K₂TlTaSe₄ (No. 121) was studied in r2SCAN+D3(BJ)-ATM, where its εs equals 12.
Within PBEsol, sodium hydride (No. 160) is found to have an εs of 10.
Within PBEsol, MgNb₂S₆ (No. 12) (lattice fixed to that of MgV₂S₆) is found to have an εs of 17.
Within r²SCAN, wurtzite magnesium telluride (under uniaxial strain of -2% in the [112̄0] direction) is found to have an εs of 7. Experiment gives unstrained MgTe (β, wurtzite, P63mc) a static permittivity of 6.1.
Zn4S2SeTe (Pm) (+1.6% uniaxial strain along [100]) was studied in r²SCAN, where its εs equals 10.
Mg2Zn3S4Se (R3m) was studied in PBEsol, where its εs equals 8.
Within r2SCAN+D3(BJ), NaBeAs (P63/mmc) is found to have an εs of 11.
Sr₂OIBr (No. 46) (biaxially strained by -0.75% in the (100) plane) was studied in r²SCAN, where its εs equals 11.
Within r²SCAN, MgCu2SiS4 (I-42m) (+2.25% biaxial strain in the (001) plane, other dimensions held) is found to have an εs of 9.
LiNbO3-type MgTiO3 (R3c) was studied in PBEsol, where its εs equals 23. When MgTiO3 (R-3) is measured, the static permittivity is 17 (ceramic, at 1 MHz).
Within PBEsol, Cs₂LiInCl₆ (No. 225) (at 1 GPa) is found to have an εs of 10.
Zn₃CdO₂S₂ (No. 5) was studied in PBEsol (remark: doubtful), where its εs equals 11.